Q: What does rev-vdW-DF2//r2SCAN+rVV10 give for the SrO-terminated, hydroxylated and reconstructed tetragonal SrTiO<sub>3</sub>(001) surface with two-Sr-bridging OH and lattice OH, after exchanging 0.8 OH per nm² for Cl (1.21 nm² cell)?
A: The vacuum level shift relative to the unmodified surface, referenced to the electrostatic potential deep in the slab is 0.70 eV.

Task: estimate the DFT-r2SCAN result for Zn<sub>2</sub>SnO<sub>4</sub> (P<sub>4122</sub>) with 6.25% Ce substitution for Zn (1.5×10²¹ cm⁻³) (periodic array of neutral dopants, site beside 4 O, at the undoped r2SCAN lattice, site symmetry 2, no spin-orbit coupling) (remark: not checked against measurements; one dopant per cell can't show mixed charge states).
Answer: ratio of free-electron concentration to dopant concentration 1